DFT results

BLYP gives germanium incorporated on the phosphorus sublattice (site 2 of 2) in Al₄P₃As (P4̄m2) (biaxial ε∥ = +1.5% on (001), doping level 1/12) (remark: doubtful: it includes the strain energy of another functional's geometry) a ΔE_sub of 2.26 eV.

DFT-PBE predicts that a neutral missing tin atom in a sheet of tin(II) oxide (O-rich limit, 36-atom supercell) has an energy of formation of 0.58 eV.

LAK gives ScTlSe2 (R-3m) a calculated Eg (direct) of 1.497 eV.

DFT-PBEsol predicts that Al₂NP (R3̄m) has a ΔEf of -0.53 eV/atom.

DFT-PBEsol gives the (010) surface of monoclinic NbTe2 (C2/m) (3.6 Å film) a vacuum work function of 4.96 eV.

DFT-PBE predicts that a neutral F interstitial in Ba2HfZrO6 (P4/mmm) (30-atom cell) has a calculated width of the largest electronic gap close to EF of 2.778 eV and a calculated electronic gap between occupied and empty levels of 0.239 eV.

HSE06@PBE predicts that the (10-10) surface of wurtzite GaN (P63mc) (11.2 Å film) has an ionization potential of 6.51 eV. In the lab, GaN (P63mc) shows an ionisation energy of 7.5 eV (p-type; sum of electron affinity and band gap).

MACE-MPA-0 (machine-learned potential) gives a (010)-oriented surface of NiAgCu₄ (Cm) (film thickness 3.7 Å) a surface energy per unit area of 1.27 J m-2.

MACE-MPA-0+D3(BJ) (machine-learned potential) gives Bi₅SbSeTe₈ (Cm) a Voigt–Reuss–Hill shear modulus of 17.92 GPa and a Young's modulus E in the Hill approximation of 46.37 GPa.

DFT-PBE predicts that GeSi₃O₈ (P2/m) has a lattice constant a of 4.290 Å, a lattice constant b of 2.747 Å and a cell parameter along the c axis of 8.607 Å.

DFT-HSE06 predicts that a (112̄0)-oriented surface of alpha-lithium metaaluminate (film thickness 12.7 Å) has a calculated band gap of 5.10 eV.

HSE06@PBE gives a neutral Se vacancy (next to 1 Bi and 5 Sb) in a sheet of BiSb3Se2Te4 (20-atom cell) an E_vac − E_CBM of 3.97 eV.

SCAN gives a neutral S-on-Sn antisite (6-fold site) in Sn2SO3 (R-3m) (24-atom cell, from the pure elements) (remark: doubtful: it includes the strain energy of another functional's geometry) an energy of formation of 4.27 eV.

DFT-r2SCAN gives a (100)-oriented surface of indium metal (I4/mmm) (film thickness 16.8 Å) an electronic density of states near the Fermi level (within about 0.2 eV) of 0.378 states/eV per atom.

DFT-PBE predicts that Si₄GeC₃ (P4̄3m) has a bulk modulus B of 153 GPa.

r2SCAN+SOC predicts that a (112̄0)-oriented surface of potassium yttrium tetrafluoride (R3̄m) (film thickness 4.0 Å) has a surface energy per unit area of 0.37 J m-2.

MACE-MPA-0 (machine-learned potential) predicts that Sr₂CaHg₃ (P3̄m1) has a polycrystalline transverse sound velocity of 1.485 km/s and a Debye temperature from elastic wave velocities of 156.2 K.

DFT-PBE predicts that AgInAsI (R3m) has a calculated band gap of 0.21 eV.

MACE-MPA-0 (machine-learned potential) predicts that a (100)-oriented surface of ZrTiGe₂Si₂ (C2) (film thickness 6.6 Å) has a surface energy per unit area of 1.46 J m-2.

DFT-PBE predicts that the (010) surface of Ge2STe (Cm) (17.9 Å film) has an E_vac − E_CBM of 4.03 eV.

DFT-PBE gives a neutral Si vacancy (site 5 of 5) in GeSi5C5Sn (Cm) (36-atom cell, from the pure elements) (remark: doubtful: it includes the strain energy of another functional's geometry) an energy of formation of -0.85 eV.

DFT-PBEsol predicts that a (110)-oriented surface of TiGeSi (F222) (film thickness 8.4 Å) has a vacuum work function of 4.06 eV.

PET-OMAD-S (machine-learned potential) predicts that a 2D sheet of HfSnS₂SeTe has a ΔEf of -0.78 eV/atom.

WC gives a sheet of W4S7Te (Cm) (2 layers) (remark: doubtful) an ionization potential of 5.69 eV.